[r²SCAN shifted to the HSE06 gap] MnGa2TeS3 (space group #1): static refractive index n(0) = 2.45, optical permittivity ε_opt = 6.00, n(589 nm) = 2.61, Δn(λ → ∞) = 0.052, birefringence Δn at 589 nm = 0.063, reciprocal dispersive power = 11